Simulation summary

A Sb_{Pb} center in TaScPb₂O₆ in Amm2 (site fraction 1/6) was studied in PBE, where its calculated max. energy gap near E_F equals 2.474 eV and its calculated occupied-unoccupied gap equals 0.000 eV.

Hf₂ZrBa₃O₉ in P4/mmm was studied in HSE06, where its calculated max. energy gap near E_F equals 4.970 eV and its calculated occupied-unoccupied gap equals 4.970 eV.